When monoclinic Sn4PbO9 (space group C2) is calculated with WC, the volume is 15.6 Å³ per atom.
We ran SevenNet-l3i5 (machine-learned potential) on Ca4Al4P4CN3 (space group I4mm) and found that its volume is 17.0 Å³ per atom.